DFT results

gas-phase dissociative electron attachment e⁻ + styrene → C8H7 (SMILES [CH]=Cc1ccccc1) + H⁻ | CCSD(T)//ωB97X-D3(BJ) (remark: not checked against measurements) | 0 K thermochemical threshold energy 4.00 eV
electron-impact ion-pair formation from gas-phase SFCl giving SCl⁺ and F⁻ | CCSD(T)//ωB97X-D3(BJ) (remark: not checked against measurements) | 0 K thermochemical threshold energy 9.73 eV
gas-phase dissociative ionization e⁻ + ZnMe(NEt2) → Zn(NEt2) + CH3⁺ + 2 e⁻ | r2SCAN-D4//ωB97X-D3(BJ) (remark: not checked against measurements) | 0 K thermochemical threshold energy 13.21 eV
gas-phase dissociative ionization e⁻ + SnCl2(NMe2)2 → SnCl2(NMe2) + NMe2⁺ + 2 e⁻ | ωB97M-V//ωB97X-D3(BJ) (remark: not checked against measurements; a ground state's spin is unsure; the ion is taken intact, though it has a lower isomer) | 0 K thermochemical threshold energy 10.96 eV
gas-phase dissociative ionization e⁻ + aniline → Ph + NH2⁺ + 2 e⁻ | ωB97M-V//ωB97X-D3(BJ) | 0 K thermochemical threshold energy 15.59 eV
gas-phase dissociative ionization e⁻ + SiH3(iPr) → SiH2(iPr) + H⁺ + 2 e⁻ | ωB97M-V//ωB97X-D3(BJ) (remark: not checked against measurements) | 0 K thermochemical threshold energy 17.41 eV
fragmentation of gaseous AlCl(NiPr2) into AlCl and NiPr2⁻ upon electron capture | B2GP-PLYP-D3(BJ)//ωB97X-D3(BJ) (remark: not checked against measurements) | 0 K thermochemical threshold energy 1.17 eV
electron-attachment-induced cleavage of vapor-phase Ga(GeH3)Cl2 into neutral Ga(GeH3)Cl and the atomic chlorine anion | B2GP-PLYP-D3(BJ)//ωB97X-D3(BJ) (remark: not checked against measurements) | 0 K thermochemical threshold energy 0.72 eV
GeI⁺ formation from gas-phase GeOI (e⁻ + GeOI → GeI⁺ + O + 2e⁻) | ωB97M-V//ωB97X-D3(BJ) (remark: not checked against measurements) | 0 K thermochemical threshold energy 11.25 eV
TaCl3 + F⁺ + 2e⁻ channel in the electron ionization of gas-phase TaFCl3 | CCSD(T)//ωB97X-D3(BJ) (remark: not checked against measurements; a ground state's spin is unsure) | 0 K thermochemical threshold energy 23.12 eV
gas-phase dissociative electron attachment e⁻ + MoCp(CO) → Mo(CO) + Cp⁻ | ωB97M-V//ωB97X-D3(BJ) (remark: not checked against measurements; a ground state's spin is unsure) | 0 K thermochemical threshold energy 2.35 eV
gas-phase ion-pair formation e⁻ + GeMe2(SiH3) → GeMe2⁺ + SiH3⁻ + e⁻ | B2GP-PLYP-D3(BJ)//ωB97X-D3(BJ) (remark: not checked against measurements) | 0 K thermochemical threshold energy 8.52 eV